DFT (PBEsol) predicts that a (11-20)-oriented AgTlO2 surface (R-3m) (12.0 Å film) has a surface energy of 0.57 J m-2.

rMS-RPBEl gives a (100)-oriented UCuSb2 surface (P4/nmm) (4.3 Å film) (remark: doubtful: it includes the strain energy of another functional's geometry) a surface energy of 0.79 J m-2.

DFT-LDA predicts that a (010)-oriented Cd2ZnSeTe2 surface (Cm) (6.6 Å film) (remark: doubtful: it includes the strain energy of another functional's geometry) has a surface energy of 0.47 J m-2.

r2SCAN meta-GGA gives a (100)-oriented Zn6S5Se surface (C2) (11.5 Å film) a surface energy of 0.55 J m-2.

PET-OMat-S (machine-learned potential) predicts that a (010)-oriented V2FePt3 surface (Cmmm) (5.7 Å film) (remark: not the ground state) has a surface energy of 2.37 J m-2.

HSE06 hybrid DFT gives a (100)-oriented TiIn3 surface (I4/mmm) (6.2 Å film) (remark: doubtful: it includes the strain energy of another functional's geometry) a surface energy of 1.09 J m-2.

DFT-LDA predicts that a (001)-oriented gamma-manganese dioxide surface (C2/m) (10.5 Å film) (remark: not the ground state; doubtful: it includes the strain energy of another functional's geometry) has a surface energy of 1.02 J m-2.

DFT (PBEsol) gives a (001)-oriented PdAgO2 surface (P2/m) (14.0 Å film) a surface energy of 0.92 J m-2.

DFT (PBEsol) gives a (110)-oriented CaAgGe2 surface (Pnma) (9.2 Å film) a surface energy of 0.91 J m-2.

MS-PBEl predicts that a (100)-oriented Ba2MgBi2 surface (Cmc2_1) (9.9 Å film) (remark: doubtful: it includes the strain energy of another functional's geometry) has a surface energy of 0.58 J m-2.

r²SCAN+rVV10 gives the (111) surface of Rb2MnI6 (Fm-3m) (12.8 Å film) a surface energy of 0.16 J m-2.

PET-OMAD-S (machine-learned potential) gives a (100)-oriented TaNb2C3 surface (P4/nmm) (7.9 Å film) a surface energy of 3.32 J m-2.

HSE06 hybrid DFT predicts that a (010)-oriented CsZnInP2 surface (C2/m) (8.3 Å film) has a surface energy of 0.46 J m-2.

DFT-LDA gives the (010) surface of YGe2NbO6 (Amm2) (12.4 Å film) (remark: doubtful: it includes the strain energy of another functional's geometry) a surface energy of 0.80 J m-2.

HISS predicts that a (10-10)-oriented MnFeAs surface (P-62m) (16.1 Å film) (remark: doubtful: it includes the strain energy of another functional's geometry) has a surface energy of 0.45 J m-2.

HSE06 hybrid DFT gives a (11-20)-oriented ordered Mg0.25Hg0.25Zn0.5S surface (R3m) (9.8 Å film) a surface energy of 0.35 J m-2.

revTPSS predicts that the (11-20) surface of Mg2SeTe (R3m) (10.9 Å film) (remark: doubtful: it includes the strain energy of another functional's geometry) has a surface energy of 0.36 J m-2.

BEEF-vdW predicts that a (110)-oriented Hf2MnIr surface (P4/mmm) (11.2 Å film) (remark: doubtful: it includes the strain energy of another functional's geometry) has a surface energy of 2.23 J m-2.

DFT (PBEsol) predicts that a (10-10)-oriented Zr3CoNi2Al3 surface (P-62m) (17.6 Å film) has a surface energy of 2.28 J m-2.

HSE06 hybrid DFT gives a (11-20)-oriented Mo2AlC surface (R3m) (9.0 Å film) (remark: doubtful: it includes the strain energy of another functional's geometry) a surface energy of 2.70 J m-2.

r2SCAN meta-GGA predicts that a (110)-oriented bcc iron surface (7.9 Å film) has a surface energy of 2.54 J m-2. Experiment gives Fe (Im-3m) a mean surface energy of 1.95 J/m² (in ultra high vacuum or helium).

MACE-MPA-0 (machine-learned potential) predicts that the (110) surface of Ir2InGa (P4/mmm) (12.6 Å film) has a surface energy of 1.35 J m-2.

HSE12s predicts that a (110)-oriented TaPt surface (P4/nmm) (11.8 Å film) (remark: doubtful: it includes the strain energy of another functional's geometry) has a surface energy of 2.28 J m-2.

DFT-LDA gives a (110)-oriented Sr2MgSn surface (Fm-3m) (8.5 Å film) (remark: doubtful: it includes the strain energy of another functional's geometry) a surface energy of 0.64 J m-2.